DFT results

Task: estimate the r2SCAN with HSE06's shift result for amorphous Si0.69Al0.31OxNy (N/(N+O) = 0.19) (remark: a learned potential made the glass).
Answer: calculated Tauc optical gap 5.79 eV and index of refraction at 633 nm 1.624

Q: What does r2SCAN with HSE06's shift give for amorphous S23Sb60Te17 (remark: a learned potential made the glass; this method failed a lab check: Tauc gap, between like materials)?
A: The calculated Tauc optical gap is 0.571 eV.